First-principles data

Crystal; Symmetry; Case; Functional; Remark; Hole mass (harmonic mean over directions) [m_e]
Ga₂SeTe₂; Imm2; +1.5% uniaxial strain along [100]; DFT-HSE06; doubtful; 0.437
Na₂CuAsO₄; P1; on the lattice of Ag2CuAsO4; DFT-PBEsol; doubtful; 5.532